Calculated properties

PET-OMat-S (machine-learned potential) run on cubic TiIrCoAl [F-43m], Fe_Ir, 1 of 8 replaced finished: substitution energy = 1.10 eV
PBEsol run on monoclinic CaAu6Zn6 [C2/m], Ga_Zn (site 2 of 2), 1 of 12 replaced finished: substitution energy = 0.11 eV